(010) TaGaBaO$_5$ surface (C2/c, #15), 9.4 Å film by HSE12 (remark: doubtful: it includes the strain energy of another functional's geometry) → E$_{surf}$ 2.20 J m⁻²